DFT results

With r2SCAN, we obtain for orthorhombic Sc3HfN4 (Cmmm) a volume of 11.4 Å3/atom. Calculations on orthorhombic AgCu2PS4 (Pmn21) with the Bethe-Salpeter equation for an X-ray absorption spectrum (on r²SCAN's bands) yield a BSE absorption cross-section at the first P K-edge peak of 0.99 Mb. Calculations on tetragonal Mg2HgZn2Se5 (I-4m2) (temperature: 300, mass of: Hg, mass: 112.4) with Boltzmann equation in r²SCAN, with Hg's mass set to 112.4 yield a Tr(κ_ph)/3 at T = 300 K from the phonon Boltzmann equation at the r2SCAN level, with one atomic species assigned a different mass of 2.66 W/mK, a maximum directional κ_L at 300 K from the r2SCAN phonon Boltzmann transport equation with one element's mass modified of 3.39 W/mK, a r2SCAN BTE phonon thermal conductivity κ_ph in the direction of poorest heat conduction at 300 K, with one element assigned a different mass of 1.20 W/mK, a ratio of maximum to minimum directional lattice thermal conductivity at 300 K from the Boltzmann transport equation with r2SCAN and an altered atomic mass for one element of 2.82, a mean phonon thermal conductivity of the isotopically pure crystal at 300 K from the Boltzmann transport equation in r2SCAN, with the mass of one element altered of 2.75 W/mK and a r²SCAN BTE mode-averaged phonon linewidth normalized by frequency at 300 K with mass substitution on one element of 2.80 %. Calculations on Pd5Ge (C2/m) with linear response in r²SCAN yield an electron-phonon coupling constant of 0.211. With r2SCAN, we obtain for Ru2Si (Pnma) a hyperbolic window width ΔE of 0.00 eV, a chroma √(a*² + b*²) of 0.0, a L* of 82, a redness (a*) of 0.00, a color coordinate b* of 0.0 and a plasma energy (minimum over polarisation directions) of 2.94 eV. Calculations on monoclinic Ba3Si2As4 (C2/c) with HSE06 yield a magnetic moment per atom of 0.00 μB per atom. With Boltzmann equation in r²SCAN, with Hf's mass set to 118.7, we obtain for orthorhombic Ca3Hf2O7 (Cmc21) (temperature: 300, grain: 20, mass of: Hf, mass: 118.7) a Tr(κ_ph)/3 at T = 300 K from the phonon Boltzmann equation at the r2SCAN level, with one atomic species assigned a different mass of 3.98 W/mK, a maximum directional κ_L at 300 K from the r2SCAN phonon Boltzmann transport equation with one element's mass modified of 4.29 W/mK, a r2SCAN BTE phonon thermal conductivity κ_ph in the direction of poorest heat conduction at 300 K, with one element assigned a different mass of 3.51 W/mK, a ratio of maximum to minimum directional lattice thermal conductivity at 300 K from the Boltzmann transport equation with r2SCAN and an altered atomic mass for one element of 1.22, a mean phonon thermal conductivity of the isotopically pure crystal at 300 K from the Boltzmann transport equation in r2SCAN, with the mass of one element altered of 3.99 W/mK and a r²SCAN BTE mode-averaged phonon linewidth normalized by frequency at 300 K with mass substitution on one element of 2.20 %. With perturbation theory (r²SCAN), we obtain for hexagonal RbYTe2 (P63/mmc) an ε_∞ (AMSET input) of 5.8. Calculations on Heusler Cu2ZrIn with r²SCAN, for the best-conducting or the mean polarisation yield an interband onset energy (interband ε₂ = 1, best-conducting or average polarisation) of 0.55 eV. With Boltzmann equation in r²SCAN, with Si's mass set to 72.6, we obtain for cubic silicon(IV) sulfide (Fd-3m) (temperature: 300, mass of: Si, mass: 72.6) a Tr(κ_ph)/3 at T = 300 K from the phonon Boltzmann equation at the r2SCAN level, with one atomic species assigned a different mass of 9.38 W/mK, a maximum directional κ_L at 300 K from the r2SCAN phonon Boltzmann transport equation with one element's mass modified of 9.38 W/mK, a r2SCAN BTE phonon thermal conductivity κ_ph in the direction of poorest heat conduction at 300 K, with one element assigned a different mass of 9.38 W/mK, a ratio of maximum to minimum directional lattice thermal conductivity at 300 K from the Boltzmann transport equation with r2SCAN and an altered atomic mass for one element of 1.00, a mean phonon thermal conductivity of the isotopically pure crystal at 300 K from the Boltzmann transport equation in r2SCAN, with the mass of one element altered of 9.49 W/mK and a r²SCAN BTE mode-averaged phonon linewidth normalized by frequency at 300 K with mass substitution on one element of 1.35 %. Calculations on orthorhombic Hf7B4C4 (Immm) with r²SCAN, harmonic yield a maximum phonon wavenumber at the r2SCAN level of 724 cm⁻¹, a lowest wavenumber of the cell-doubling phonons calculated with r2SCAN (negative if imaginary) of 35 cm⁻¹, an upper bound over lower bound of the lowest forbidden phonon frequency range (DFT-r2SCAN, 1 if there is none) of 1.73 and a r2SCAN harmonic volumetric specific heat at 298 K of 2.514 MJ/(m³·K). Calculations on LaCuS2 (P21/c) with DD-r²SCANH with spin-orbit coupling yield a DD-r2SCANH minimum direct gap minus fundamental gap of 0.00 eV. With Boltzmann equation in r²SCAN, we obtain for rhombohedral InAsO3 (R3m) a ratio of coherence conductivity κ_c to total lattice thermal conductivity κ_L at 300 K (BTE with the r2SCAN functional) of 2.03 %, a κ_L,max/κ_L,min at 300 K (r2SCAN, BTE) of 1.16, a smallest eigenvalue of the κ_L tensor at 300 K (r2SCAN-BTE) of 6.27 W/mK, a r2SCAN BTE mode-averaged phonon linewidth normalized by frequency at 300 K of 3.42 % and an average lattice thermal conductivity at 300 K (r2SCAN) of 6.9 W/mK. Calculations on Gd6MnPo2 (P-62m) with r2SCAN yield a volume of 30.0 Å3/atom. With r2SCAN, we obtain for tetragonal Mn2Pd4InSb (P4/mmm) a volume of 16.4 Å3/atom. Calculations on tetragonal KAg2SbS4 (I-42m) with r2SCAN yield a formation enthalpy of -0.49 eV per atom. Calculations on trigonal barium borophosphate (P3221) with HSE06 yield a calculated bandgap energy of 7.55 eV. With r2SCAN, we obtain for hexagonal Ti5CuSb3 (P63/mcm) a density of 7.05 g/cm³, an E_compound − E_competing phases of -33 meV atom⁻¹, a cohesive energy of 4.43 eV per atom and a total density of states (TDOS) at E_F of 0.53 per eV per atom. Calculations on the (110) surface of Tl2SnTe3 (Pnma) with r2SCAN (remark: perhaps lowered by a distortion) yield a surface formation energy of 0.18 J/m². Calculations on tetragonal Sc10Tl4O3 (I4/mmm) with r2SCAN yield a volume of 18.7 Å3/atom. With r2SCAN, we obtain for an orthorhombic V2As24O41(111) slab (P222) (remark: perhaps lowered by a distortion) a surface formation energy of 0.06 J/m². Calculations on monoclinic Mn3CoB4 (Pm) with r2SCAN yield an ω_p,mid/ω_p,max (principal values) of 0.95, a solar absorptance of a flat surface of 43 %, a T_vis (daylight, 10 nm thick film) of 19.8 %, a Q_LSP (−ε′/ε″) at 555 nm of 0.07, a reflectivity R(λ = 555 nm) of 56 % and a polarised reflectance contrast ΔR at 555 nm of 10 points. With r2SCAN, we obtain for monoclinic Ba2YF7 (C2/c) a shear modulus of elasticity of 21 GPa and a modulus of elasticity of 59 GPa. Calculations on an orthorhombic Li2CdSnSe4(120) slab (Pmn21) with r²SCAN+rVV10 yield a surface formation energy of 0.36 J/m².